Simulation summary

When orthorhombic Bi2CrO6 (Aea2) is calculated with r2SCAN, the hole effective mass along c is 3.0 m0, the hole eff. mass (b direction) is 3.5 m0 and the a-axis hole mass mh,a is 6.3 m0.

When rhombohedral Na3Dy3SnSe8 (R-3m) is calculated with r2SCAN+rVV10, the hole effective mass mh* in the (001) plane is 0.55 m0 and the hole effective mass along c is 4.9 m0.